According to rev-vdW-DF2//r²SCAN+rVV10, the etch reaction 1/2 Al2O3(s) + 3 HCl(g) + 2 pyridine(g) → AlCl3(py)2(g) + 1.5 H2O(g) (py = pyridine) of solid Al₂O₃ (R-3c) (remark: only r2SCAN+rVV10 has a lab check's verdict) has an overall ΔE per removed atom of -0.99 eV.
At the r²SCAN+rVV10 level, the reaction Hf* + 4 F* + 2 pyridine(g) → HfF4(py)2(g) (py = pyridine) at the added Hf atom (originally bonded to 6 F) on HfF₄ (100) with one HfF₄ unit added (A = 1.52 nm² per surface cell) (remark: not checked against measurements) shows an overall ΔE per removed atom of -0.16 eV.
According to HSE06-D3(BJ)//r²SCAN+rVV10, the etch reaction ZrF4(s) + 2 THF(g) → ZrF4(THF)2(g) of solid ZrF₄ (C2/c) (remark: only r2SCAN+rVV10 has a lab check's verdict) has an overall ΔE per removed atom of 0.58 eV.
According to HSE06-D3(BJ)//r²SCAN+rVV10, the etch reaction HfF4(s) + HI(g) → HfF3I(g) + HF(g) of solid HfF₄ (C2/c) (remark: only r2SCAN+rVV10 has a lab check's verdict) has an overall ΔE per removed atom of 2.60 eV.
At the r²SCAN+rVV10 level, the etch reaction AlF3(s) + TMEDA(g) → AlF3(TMEDA)(g) (TMEDA = tetramethylethylenediamine) of solid AlF₃ (R-3c) shows an overall ΔE per removed atom of 1.12 eV.
At the HSE06-D3(BJ)//r²SCAN+rVV10 level, the reaction La* + 3 F* + 3 H2(g) → La vacancy + LaH3(g) + 3 HF(g) at a top La atom (originally bonded to 9 F) on LaF₃(0001) facet (A = 1.33 nm² per surface cell) (remark: r2SCAN+rVV10 missed its lab check on which materials etch) shows an overall ΔE per removed atom of 13.00 eV.